Computed values

* Ti3Ir2CuGaAl2 in Amm2, (010) facet, thickness t = 18.6 Å: HSE06 hybrid DFT (remark: doubtful: it includes the strain energy of another functional's geometry) specific surface energy 2.56 J/m²